According to PBEsol, Sn₂AuCo [P3̄m1, no. 164] has an average volume per atom of 18.9 Å³ per atom.
At the GW (G₀W₀@LDA) level, tetragonal lead titanate [P4mm, no. 99] (+1% biaxial strain in the (001) plane, other dimensions held) shows a computed E_g of 3.53 eV.
According to PBE, Ti₂MgP₂O₁₀ [P2₁/c, no. 14] (+2.25% shear strain between [010] and [100]) (remark: doubtful) has an electron effective mass of 3.34 m₀.
According to PBE+D3(BJ), 1T-titanium ditelluride [P3̄m1, no. 164] (on the lattice of ZrTe2) (remark: without LO-TO splitting) has a highest phonon wavenumber at q = 0 (without LO–TO splitting) of 245 cm^-1.
At the HSE06@PBE level, KP₂BiSe₆ [P2₁, no. 4] shows a computed E_g of 2.61 eV.
According to SCAN, TiZrBa₂O₆ [P4/mmm, no. 123] has a computed E_g (direct) of 2.436 eV.
According to PET-OMat-S (machine-learned potential), Fe3PtNi8 [Pmmm] (-3% biaxial strain in the (100) plane) has an average volume per atom of 11.0 Å³ per atom.
At the SevenNet-0 (machine-learned potential) level, half-Heusler PtMnSb shows a frequency of the lowest Γ-point optical mode (negative values denote imaginary frequencies) of 147.5 cm^-1.
According to HSE06@PBE, Ga₃In₂AlN₆ [Cm, no. 8] (+0.5% uniaxial strain along [100]) has a computed E_g (direct) of 2.039 eV.
At the PBEsol level, Ge₃SiO₈ [C2/m, no. 12] (-0.8% uniaxial strain along [100]) shows a distance from silicon to the furthest atom in its first coordination sphere of 1.830 angstrom and an average strain perpendicular to the loading direction of 0.255 %.
According to r²SCAN, AlBP₂ [P3m1, no. 156] (-2% biaxial strain in the (0001) plane) has an average volume per atom of 15.4 Å³ per atom.
According to LDA, Sc₄AsN₃ [Cm, no. 8] has an electron effective mass of 0.75 m₀.
According to PBEsol, Cs3LuF3Br3 [R3m] (at 1 GPa) has an average volume per atom of 29.8 Å³ per atom.
Measurements on unstrained TiO2 (rutile, P42/mnm) find a smallest direct gap of 3.2 eV. At the GFN1-xTB (tight binding) level, rutile titanium dioxide (+3% uniaxial strain along [001], other dimensions held) shows a computed E_g (direct) of 1.446 eV.
At the PBE level, SnSi₅C₆ [P3m1, no. 156] shows a computed E_g (direct) of 2.374 eV.
According to SevenNet-0 (machine-learned potential), MnCoPtNi [Pmm2] (-0.5% biaxial strain in the (100) plane) has an energy difference ΔE with respect to the unstrained lattice of 0.629 meV per atom and an average in-plane normal stress (+ tensile, − compressive) of -1.649 GPa.
At the PBE level, K4P3Br3 [Cm] shows a computed E_g of 1.89 eV.
According to LDA, MoHfLi₂O₆ [R3̄, no. 148] has an E_f of -2.86 eV per atom.
According to vdW-DF, Sn₂TiS₃Se₃ [P3m1, no. 156] has an average volume per atom of 26.1 Å³ per atom.
At the Stillinger-Weber (force field) level, Zn₅STe₄ [R3m, no. 160] shows a modulus of rigidity (Hill average) of 26.77 GPa, an E_Hill of 71.15 GPa, a C11 of 115.5 GPa, a C12 of 57.03 GPa, a C13 of 45.31 GPa and a C33 of 101.3 GPa.
At the TPSS level, SrRuO3 [Pnma] (-2.4% biaxial strain in the (100) plane) shows an average DOS within approximately ±0.4 eV of the Fermi level of 0.810 states/eV per atom.
At the PBE level, InSc₂N₃ [Immm, no. 71] shows an a-axis length of 3.250 angstrom, a unit-cell parameter b of 4.583 angstrom, a lattice parameter c of 9.675 angstrom, a crystal density of 5.687 g/cm3 and a mean NN distance of 2.244 angstrom.
At the PBE level, Si₃GeSn₂ [Imm2, no. 44] (+2% biaxial strain in the (001) plane, other dimensions held) shows an energy difference ΔE with respect to the unstrained lattice of 8.249 meV per atom and an average in-plane normal stress (+ tensile, − compressive) of 2.537 GPa.
According to PBE, Ge₄O₅ [I4/m, no. 87] has a crystal density of 4.620 g/cm3, a mean NN distance of 1.989 angstrom, an a-axis length of 8.444 angstrom, a lattice parameter c of 3.735 angstrom and a ⟨d⟩ from the Ge site to its 6 NNs of 2.410 angstrom.